DFT results

Calculations on Mg3Mn2O8 in Cmce with r²SCAN+U yield a root-mean-square displacement of Mg along one axis at 298 K of 0.078 Å, a root-mean-square displacement of Mn along one axis at 298 K of 0.063 Å and a root-mean-square displacement of O along one axis at 298 K of 0.080 Å.
Calculations on AlMoO$_{3}$ in P2$_{1}$/m, #11 with r²SCAN+U yield a root-mean-square displacement of Al along one axis at 298 K of 0.063 Å, a root-mean-square displacement of Mo along one axis at 298 K of 0.060 Å and a root-mean-square displacement of O along one axis at 298 K of 0.074 Å.
Calculations on paramontroseite VO$_{2}$ with r²SCAN+U yield a root-mean-square displacement of V along one axis at 298 K of 0.067 Å and a root-mean-square displacement of O along one axis at 298 K of 0.074 Å.
With r2SCAN, we obtain for LaYV$_{2}$O$_{8}$ in I-4m2, #119 a root-mean-square displacement of La along one axis at 298 K of 0.072 Å, a root-mean-square displacement of Y along one axis at 298 K of 0.076 Å, a root-mean-square displacement of V along one axis at 298 K of 0.072 Å and a root-mean-square displacement of O along one axis at 298 K of 0.103 Å.
With r²SCAN+rVV10, we obtain for CuTeSeCl in P2$_{1}$/c, #14 a root-mean-square displacement of Cu along one axis at 298 K of 0.147 Å, a root-mean-square displacement of Te along one axis at 298 K of 0.126 Å, a root-mean-square displacement of Se along one axis at 298 K of 0.129 Å and a root-mean-square displacement of Cl along one axis at 298 K of 0.140 Å.
Calculations on ScCrO3 in Pnma with r²SCAN+U yield a root-mean-square displacement of Sc along one axis at 298 K of 0.068 Å, a root-mean-square displacement of Cr along one axis at 298 K of 0.053 Å and a root-mean-square displacement of O along one axis at 298 K of 0.074 Å.
Calculations on KHo$_{2}$CuSe$_{4}$ in Cmcm, #63 with r²SCAN+rVV10 yield a root-mean-square displacement of K along one axis at 298 K of 0.132 Å, a root-mean-square displacement of Ho along one axis at 298 K of 0.090 Å, a root-mean-square displacement of Cu along one axis at 298 K of 0.117 Å and a root-mean-square displacement of Se along one axis at 298 K of 0.096 Å.
Calculations on hexagonal Nd(OH)$_{3}$ with r2SCAN yield a root-mean-square displacement of Nd along one axis at 298 K of 0.079 Å, a root-mean-square displacement of O along one axis at 298 K of 0.102 Å and a root-mean-square displacement of H along one axis at 298 K of 0.198 Å.
Calculations on Fe$_{3}$AlC in R-3m, #166 with r2SCAN yield a root-mean-square displacement of Fe along one axis at 298 K of 0.070 Å, a root-mean-square displacement of Al along one axis at 298 K of 0.080 Å and a root-mean-square displacement of C along one axis at 298 K of 0.062 Å.
Calculations on NiSi(BO$_{3}$)$_{2}$ in R-3, #148 with r²SCAN+U yield a root-mean-square displacement of Ni along one axis at 298 K of 0.060 Å, a root-mean-square displacement of Si along one axis at 298 K of 0.051 Å, a root-mean-square displacement of B along one axis at 298 K of 0.059 Å and a root-mean-square displacement of O along one axis at 298 K of 0.061 Å.
With r2SCAN, we obtain for TiSe in Pnma, #62 a root-mean-square displacement of Ti along one axis at 298 K of 0.074 Å and a root-mean-square displacement of Se along one axis at 298 K of 0.070 Å.
Calculations on CoNb$_{4}$S$_{8}$ in P6$_{3}$/mmc, #194 with r2SCAN yield a root-mean-square displacement of Co along one axis at 298 K of 0.082 Å, a root-mean-square displacement of Nb along one axis at 298 K of 0.064 Å and a root-mean-square displacement of S along one axis at 298 K of 0.072 Å.
With r2SCAN, we obtain for Sc$_{2}$GeS$_{4}$ in Pnma, #62 a root-mean-square displacement of Sc along one axis at 298 K of 0.105 Å, a root-mean-square displacement of Ge along one axis at 298 K of 0.167 Å and a root-mean-square displacement of S along one axis at 298 K of 0.107 Å.
Calculations on HgCdS$_{2}$ in P-4m2, #115 with r²SCAN+rVV10 yield a root-mean-square displacement of Hg along one axis at 298 K of 0.187 Å, a root-mean-square displacement of Cd along one axis at 298 K of 0.146 Å and a root-mean-square displacement of S along one axis at 298 K of 0.134 Å.
Calculations on TiSnS$_{3}$ in Pnma, #62 with r²SCAN+rVV10 yield a root-mean-square displacement of Ti along one axis at 298 K of 0.121 Å, a root-mean-square displacement of Sn along one axis at 298 K of 0.159 Å and a root-mean-square displacement of S along one axis at 298 K of 0.108 Å.
With r²SCAN+U, we obtain for pyrochlore Lu$_{2}$V$_{2}$O$_{7}$ a root-mean-square displacement of Lu along one axis at 298 K of 0.099 Å, a root-mean-square displacement of V along one axis at 298 K of 0.077 Å and a root-mean-square displacement of O along one axis at 298 K of 0.083 Å.